According to r2SCAN ΔSCF, an In atom (neighbours O at 2.06, 2.10, 2.16 and 2.20 Å; H at 1.92 Å; nearest metal Zn at 2.93 Å; 1.92 Å from the defect) at an O vacancy holding one H (charge +1; as H on metal; the missing O was bonded to 3 In and 1 Zn; nearest metals In at 2.1 Å, Zn at 2.4 Å, In at 2.6 Å, In at 2.7 Å and In at 3.0 Å) in amorphous In-Zn mixed oxide with a molar In-to-Zn ratio of 2:1 (remark: not checked against measurements; a learned potential made the glass; includes a lasting rearrangement of the glass; without the cell's charged background, about 0.2 eV higher per unit of positive charge) has an EB(In 3d) − ⟨EB(In 3d, defect-free film)⟩ of 0.14 eV.

At the CCSD(T)//ωB97X-D3(BJ) level, the gas-phase dissociative electron attachment e⁻ + AlCl3(PMe3) → AlCl3⁻ + PMe3 (remark: not checked against measurements) shows a thermodynamic threshold energy at 0 K of 0.22 eV.

At the optB88-vdW//rev-vdW-DF2 level, AlI3(ads) on θ-CuAl2(001) (Al-term., 8.2 Cl/nm² preadsorbed) (slab cell with a surface area of 1.46 nm²) (remark: a rough estimate, and no saddle) shows an adlayer penetration energy, referenced to the gas-phase molecule of 0.02 eV.

According to G0W0@ωB97X-D3(BJ)//ωB97X-D3(BJ), gaseous SiH3(NiPr2) (name: (diisopropylamino)silane (DIPAS)) has a binding energy of occupied level 7, counted from the highest, with levels of like energy grouped of 13.4 eV, a binding energy of occupied level 8, counted from the highest, with levels of like energy grouped of 13.7 eV, a binding energy of occupied level 9, counted from the highest, with levels of like energy grouped of 14.2 eV, a binding energy of occupied level 10, counted from the highest, with levels of like energy grouped of 14.8 eV, a binding energy of occupied level 11, counted from the highest, with levels of like energy grouped of 15.0 eV and a binding energy of occupied level 12, counted from the highest, with levels of like energy grouped of 15.7 eV.

At the PBE0-D3(BJ)//ωB97X-D3(BJ) level, the gas-phase abstraction Ru(MeCp)2 + CH3 → Ru(cyclo[C(CH2)CHCHCHCH])(MeCp) + CH4 (remark: the same calculation in ωB97M-V missed its lab check on activation energies) shows an activation enthalpy ΔH‡ at 298 K for the doublet pathway from isolated reactants of 26.0 kJ mol⁻¹.

According to r2SCAN, an O atom (bonded to 1 In and 3 Zn; 3.81 Å from the defect) at an O vacancy (charge +2; the missing O was bonded to 1 In, 1 Ga and 2 Zn; nearest metals Zn at 1.9 Å, Zn at 2.2 Å, Ga at 2.4 Å, In at 2.6 Å and Zn at 3.1 Å) in amorphous In-Ga-Zn oxide (In:Ga:Zn = 5:1:6) (remark: such values missed their lab check; a learned potential made the glass) has a ¹⁷O QCC (C_Q) of 1.60 MHz and a quadrupole asymmetry parameter η of 0.89.

According to r2SCAN, an H atom (of a hydroxyl; nearest O at 0.983 and 1.87 Å; its O has Ga at 1.87 Å (which has 4 O), In at 2.17 Å (6 O)) at interstitial H (charge +1; as a hydroxyl; nearest metals Ga at 2.3 Å, In at 2.6 Å, In at 2.8 Å, Ga at 3.1 Å and In at 3.2 Å) in amorphous In-Ga-Zn-O (In:Ga:Zn = 2:1:1) (remark: such values missed their lab check, which had only other elements; a learned potential made the glass; includes a lasting rearrangement of the glass) has a ²H quadrupole coupling constant C_Q of 0.242 MHz and a quadrupole asymmetry parameter η of 0.09.

At the DD-PBE0 on HSE06 geometries level, a complex of a missing Mg atom and F at the O position in periclase (MgO) (charge +1, spin 1, about Cs symmetry, nucleus: F with 5 Mg at 2.08 to 2.20 Å, part of the defect, 4.32 Å from the atom with the most spin) (remark: HSE06, which gave the structure, may spread the hole too far) shows a Fermi contact hyperfine constant for ¹⁹F of -3.27 MHz, a ¹⁹F axial hyperfine parameter (A∥ − a_iso)/2 of 2.14 MHz and a site spin magnetisation (Voronoi-cell integration) of 0.000 electrons.

According to ωB97M-V/SMD//B3LYP-D4, Nb-O bond breaking by H2O in the water-solvated NbO(OH)2-ONbO(OH)2 cluster model of Nb2O5 (microsolvated by 3 additional waters, hydrolysis in pure water) (remark: this method missed its lab check; includes the metal's uptake of water; the metal may hold too few waters; forms with a further bridge, which can be much lower, were left out) has an electronic energy of the pre-reaction complex with respect to the separated reactants of -102.8 kJ mol⁻¹, an electronic energy of the Nb–O bond-breaking TS with respect to the isolated reactants of -60.7 kJ mol⁻¹ and a ΔEel(separated reactants → product complex) of -64.5 kJ mol⁻¹.

At the BEEF-vdW on rev-vdW-DF2 geometries level, an ordered monolayer of the phosphonic acid C6H6F9O3P (R-PO(OH)2 → RPO3H* + ½ H2, R = 1H,1H,2H,2H-perfluorohexyl) on (111) face of bare rhodium (2-molecule cell, 3.22 molecules/nm²) (remark: this kind of calculation missed its lab check; such changes were mostly too negative) shows a work function change upon coating of 0.21 eV.

According to r2SCAN+rVV10, the etch step (*N)SiF3 + HCl(g) → *NH + SiClF3(g) (HCl breaking the last Si-N back bond; once the site has reacted with 2 HF; the site also has a dative bond to *NH2) on Si3N4 (amorphous, surface NH2: 4.3 nm⁻², surface NH: 4.3 nm⁻²) (silicon atom with starting bonds of 1.61, 1.61 and 1.63 Å to fluorine and 1.73 and 2.15 Å to nitrogen, losing the 1.73 Å bond, 1.16 nm² simulation cell) (remark: one patch of a glass that a learned potential made; one site of one small amorphous model; the surface is metastable, as it has a lower form) has a position of the slab's highest filled level prior to reaction, with the vacuum level set to zero of -4.94 eV and a vacuum-aligned LUMO level of the starting slab of -0.98 eV.

At the rev-vdW-DF2 level, the reaction Ru(acac)2(CO)2* → Ru(acac)(CO)2* + acac* on Ru(0001) precovered with 12.6 Si per nm² (1.59 nm² cell, acac: acetylacetonate) (remark: this method missed its lab check on clean surfaces' barriers; the layer has a lower arrangement that the search missed; the search may have missed a lower arrangement of the layer; the path may rise further; only an estimate, as no saddle converged) shows a TS energy vs. gas-phase reactant of -0.27 eV.

At the DD-PBE0 on HSE06 geometries level, a vacancy of P next to interstitial H in zinc-blende GaP (space group F-43m) (charge +1, spin 1/2, about Cs symmetry) (remark: this charge is never the stable one) shows a sum of Ga atomic spin populations of 0.61 electrons, a sum of H atomic spin populations of 0.11 electrons and a sum of P atomic spin populations of 0.28 electrons.

At the HSE06 level, interstitial P in zinc blende InP (space group F-43m, No. 216) (spin state with total moment 0 μB for defect charge +1 and 1 μB for defect charge 0) shows a (0/+1) defect level above the top of the valence band of 0.98 eV and a (0/+1) defect level below the bottom of the conduction band of 0.37 eV.

At the LAK on r2SCAN geometries level, an In atom (neighbours O at 2.08, 2.12, 2.15, 2.20 and 2.43 Å; nearest metal Ga at 3.12 Å; 2.33 Å from the defect) at an O vacancy with one H 2.6 Å away (charge 0; as H on metal; the missing O was bonded to 2 In and 1 Ga; the metals nearest to the vacant site are Ga at 1.9 Å, In at 2.3 Å, In at 2.3 Å, Ga at 3.0 Å and In at 3.4 Å) in amorphous In-Ga oxide (In:Ga = 3:1) (remark: a learned potential made the glass; this form is never the stable one in HSE06) shows a s contribution to the local spin moment in the PAW sphere of 0.005 electrons, a p-orbital spin population in the atom's PAW sphere of 0.005 electrons and a spin-up minus spin-down d occupation in the atom's PAW sphere of 0.004 electrons.

According to r2SCAN+rVV10, SiH2Cl2-adsorbed fluorinated α-Al2O3(1-102) slab with 8.2 terminal and 8.2 bridging F per nm² (adsorbed as the whole molecule, 0.82 per square nanometre) (remark: the surface is metastable, as it has a lower form) has a total Bader charge summed over the adsorbate atoms, net of nuclear charge of 0.03 e and a change in vacuum level on adsorption of -0.07 eV.

According to harmonic transition-state theory on optB88-vdW//rev-vdW-DF2, SiH3SiH(ads) → SiH3(ads) + SiH(ads) on mixed-terminated (Si/Ti) Ti5Si3(0001) (remark: the same calculation in rev-vdW-DF2 missed its lab check on barriers; the program warned about an electronic state; an earlier saddle may be higher) has a log10 kf(200 °C) in s⁻¹ of 9.1, a log10 kf(300 °C) in s⁻¹ of 9.6, a log10 kf(400 °C) in s⁻¹ of 10.0 and a common logarithm of the rate constant of the back reaction in s⁻¹ per site, at 300 °C and unit coverages of 0.7.

According to LAK on r2SCAN geometries, heavily carbon-doped BP (F-43m, 1.3×10²¹ dopant atoms/cm³ on 3.12% of the boron sites) (periodic dopants in charge state q = 0, undoped lattice parameters from r2SCAN, w/o SOC) (remark: not checked against measurements) has a Fermi level position above the conduction band edge of the undoped host in the rigid-band approximation (RBA) at the same electron count of 0.296 eV and a DOS at the Fermi level in the rigid-band approximation (undoped host, same electron density) of 6.9e+21 per eV per cm³.

According to DD-r2SCAN, a Sn-vacancy complex in diamond (C) (energetically preferred configuration in each charge state) has an Ω_rel at q = 0 of 10.3 Å3, a strain derivative of the formation energy in charge state 0 under tensile biaxial strain in the (001) plane of -541 meV/%, a dE_f/dε for uniaxial stress ∥ [110] (ε > 0 in tension, q = 0, min. over orientations) of -411 meV/% and a dE_f/dε for uniaxial stress ∥ [110] (ε > 0 in tension, q = 0, max. over orientations) of -124 meV/%.

According to ωB97X-D3(BJ), the gas-phase activation of H2S by Rh(acac) to give the oxidative addition product RhH(acac)(SH) (acac: acetylacetonate) (remark: a ground state's spin is unsure) has an entropy of the singlet transition state for step 2 of 2 relative to the separated reactants at 298 K and 1 bar of -166.2 J/(mol K) and a ΔZPE‡ relative to separated reactants (singlet path, step 2 of 2) of 4.1 kJ mol⁻¹.

At the rev-vdW-DF2//r2SCAN+rVV10 level, the etch step (*Ge)2(*GeH)Ge(SH) + H2O(g) + H2O(g) → (*Ge)2Ge(OH)(SH) + *GeH2 + H2O(g) (H2O breaking the Ge-Ge dimer bond, with a second H2O as the proton's relay) on SH/H-terminated Ge(100)-(2×1), one SH and one H per dimer, with the SH groups all on one side of the row (starting bond lengths at the Ge site: S 2.26, Ge 2.45, Ge 2.46, Ge 2.50 Å, 1.28 nm² cell) (remark: r2SCAN+rVV10 missed its lab check on barriers) shows a forward activation barrier starting from the adsorbed reactant of 1.32 eV, an energy of the transition state relative to the isolated reactants of 0.39 eV, an ETS − E_products(ads) of 0.65 eV and an overall barrier including desorption (largest rise from any state to a later one) of 1.32 eV.

According to RPBE//r2SCAN+rVV10, the reaction AsH3(g) → AsH2* + H* (dissociative adsorption; AsH2 goes to the Ga atom and H to the Sb atom) at two bonded surface atoms (bare Ga and bare Sb) on clean GaSb(110) surface (in-plane supercell area 1.58 nm²) (remark: not checked against measurements) has an E_ads before reaction (negative = bound) of -0.04 eV and an overall reaction energy, from the separated reactants to the product of 0.35 eV.

At the LAK on r2SCAN geometries level, cubic BN (F-43m) with Sn on 1.56% of the B sites (1.3×10²¹ cm⁻³) (periodic array of neutral dopants, at the undoped r2SCAN lattice, no spin-orbit coupling) (remark: not checked against measurements) shows a number of conduction electrons per impurity atom of 1.

According to HSE06, fluorine incorporated in place of oxygen in the amorphous InGaZnO4 network (remark: a learned potential made the glass; not checked against measurements; a lower hop is often missed; one hop doesn't show how mobile it is; the sites that gave a value needn't be typical) has a std. dev. over sites of the minimum single-hop F migration energy, charge state +1 of 0.50 eV.

According to DD-r2SCAN, As at the O position in bixbyite In2O3 (spin state with total moment 1 μB for defect charge +4 and 0 μB for defect charge +3) (remark: it has rearranged away from the named sites; one charge is never the lowest (negative U); such values missed their lab check) has a reorganisation energy λ for q = +4, starting at the q = +3 equilibrium geometry of 1.00 eV, a S (q = +4, from the q = +3 geometry) of 49, an effective vibrational quantum ħΩ at charge +4 along the generalized coordinate Q between charge states +4 and +3 of 17 meV, a reorganisation energy λ for q = +3, starting at the q = +4 equilibrium geometry of 1.05 eV, a S (q = +3, from the q = +4 geometry) of 46 and an effective vibrational quantum ħΩ at charge +3 along the generalized coordinate Q between charge states +4 and +3 of 19 meV.

At the r2SCAN+rVV10 level, the etch step *Ni + *Br → NiBr(g) (the Ni is an adatom, and takes Br from the terrace) on Ni(111) with 1.2×10¹⁴ cm⁻² Br adsorbed on the terrace (0.83 nm² slab cell) shows a Ni-Br separation at the saddle point (bond formed in the reaction) of 2.79 Å, a Ni–Br separation at the saddle point (shortest of 3 bonds broken in the reaction) of 2.52 Å, a Ni–Br separation at the saddle point (longest of 3 bonds broken in the reaction) of 2.56 Å and a lower bound on the magnitude of the transition-state imaginary frequency of 71 cm^-1.

At the HISS level, P on Al's site in wurtzite AlN (space group P63mc) (net spin 1 μB at charge -3 and 0 μB at charge -4) (remark: one charge is never the lowest (negative U); an unsure charge correction; this method missed its lab check) shows a (-4/-3) defect level above the top of the valence band of 5.98 eV and a (-4/-3) defect level below the bottom of the conduction band of 0.64 eV.

According to r2SCAN, a Zn atom (bonded to 4 O at 1.97 to 2.06 Å) in amorphous Ga-Zn mixed oxide with a molar Ga-to-Zn ratio of 1:2 (pristine, quenched model 3) (remark: such values missed their lab check; a learned potential made the glass) has a ⁶⁷Zn quadrupolar coupling constant C_Q of 17.1 MHz and a quadrupole asymmetry parameter η of 0.78.

At the r2SCAN level, a complex of a H interstitial defect and C at the As position in cubic BAs (charge 0, C3v symmetry, local vibrational mode: the 3rd highest of 9, shared by the defect's H and C, 2-fold degenerate) shows a ¹²C→¹³C isotope shift of the harmonic frequency for the defect's C atom of -9.9 cm^-1.

At the RPBE//rev-vdW-DF2 level, TaF5 adsorbed on Si-terminated TaSi2(10-12) precovered with 17.7 Ta per nm² (1.53 nm² cell) (remark: the same calculation in rev-vdW-DF2 missed its lab check on clean surfaces; an adsorbed state may be short-lived; the layer has a lower arrangement that the search missed) shows an adsorption energy, with more negative values meaning stronger binding of -3.52 eV and a ΔΔE_ads vs. clean surface (positive = weaker binding) of -3.58 eV.

At the HISS level, a Si dangling bond with two Si back bonds and one O back bond near the Si(001)/HfSiO4 interface after H addition (0.6 Å inside the Si from interface 2, where its bottom (001) surface meets HfSiO4) (remark: one site in one model; a lower structure may be missing; the same calculation in HSE06 missed its lab check) shows an energy released on binding a free H atom, with the defect in charge state 0 both before and after of 3.58 eV, an Eb vs. free H atom (EF = EV of Si, positive if bound) of 3.10 eV, a hydrogen binding energy referenced to the free atom for a Fermi level in the middle of the silicon band gap (positive when bound) of 3.58 eV and a binding energy Eb with respect to a free H atom (EF at the Si CBM, Eb > 0 if bound) of 3.58 eV.

According to HSE06 on r2SCAN geometries, a Zn atom (with a share of the trapped electrons; neighbours O at 1.95, 1.96 and 2.50 Å; nearest metal Ga at 2.34 Å; 2.27 Å from the defect) at interstitial H (charge -1; as a hydroxyl; nearest metals Zn at 2.2 Å, Zn at 2.3 Å, Zn at 2.4 Å, Zn at 2.5 Å and Zn at 2.8 Å) in amorphous Ga-Zn oxide (Ga:Zn = 1:1) (remark: such values missed their lab check; a learned potential made the glass; metals trap two of the electrons; includes a lasting rearrangement of the glass) has a ⁶⁷Zn quadrupolar coupling constant C_Q of 44.2 MHz and a quadrupole asymmetry parameter η of 0.52.